When Pd2HfF8 (No. 12) is calculated with DFT (r2SCAN), the elastic constant C46 is 1.3 GPa. We ran r2SCAN+rVV10 on Na3Sr3AlP4 (No. 186) and found that its electron DOS effective mass is 0.35 m₀, its Nc at 300 K is 5.1e+18 per cm³, its energy of the next conduction band above the lowest one is 0.60 eV, its effective mass of holes is 0.83 m₀, its hole DOS mass mdh is 0.94 m₀ and its effective valence band density of states (300 K) is 2.3e+19 per cm³. We ran DFT (r2SCAN) on Ba2Sr(BO3)2 (C2/m) and found that its elastic constant C11 is 191 GPa, its elastic constant C12 is 53.5 GPa, its elastic constant C13 is 52.3 GPa, its elastic constant C22 is 170 GPa, its elastic constant C23 is 57.1 GPa and its elastic constant C33 is 88.2 GPa. When Ag2NCl3 (No. 12) is calculated with r2SCAN+rVV10, the E_hull is 36 meV/atom, the atomization energy per atom is 3.02 eV/atom and the crystallographic density Dx is 4.11 g/cm³. We ran r2SCAN+U on FeSbO2 (No. 166) and found that its magnetic moment is 0.00 μB/atom. When Ca2Ni6P5 (I4/mmm) is calculated with DFT (r2SCAN), the reflectance at 450 nm is 37 %, the reflectance at 550 nm is 43 %, the reflectance at 633 nm is 41 % and the reflectance at 650 nm is 41 %. We ran DFT (r2SCAN) on Li2TlSb (No. 225) and found that its average partial charge on lithium by Bader partitioning is 0.88 e, its average partial charge on thallium by Bader partitioning is -0.22 e and its average partial charge on antimony by Bader partitioning is -1.54 e. When KAuSe5 (Ibam) is calculated with r2SCAN+rVV10, the average QTAIM atomic volume of K is 21.5 Å3, the average QTAIM atomic volume of Au is 26.6 Å3 and the average QTAIM atomic volume of Se is 30.0 Å3. When BaPb2Se3 (No. 71) is calculated with r2SCAN+rVV10, the ΔHf is -1.23 eV/atom. When antiperovskite Fe3RhN is calculated with DFT (r2SCAN), the interband ε2 at 0.5 eV is 57, the interband ε2 at 0.75 eV is 48, the interband ε2 at 1 eV is 44, the interband ε2 at 1.25 eV is 21, the interband ε2 at 1.5 eV is 16 and the interband ε2 at 2 eV is 18. We ran r2SCAN+U on nickel(II) selenite (NiSeO3) (No. 62) and found that its electron effective mass m* is 4.00 m₀. When Ni6InSi (P4/mmm) is calculated with DFT (r2SCAN), the K0 is 199 GPa.